compound; space group; functional; remark; energy relative to the composition-weighted average of Cu2MnSbS4 and Ag2MnSbS4 in their I-42m forms [meV per atom]
MnAgCuSbS4; I-4; HSE06 hybrid DFT; doubtful: the cell and its end members may not have kept one structure; 0.714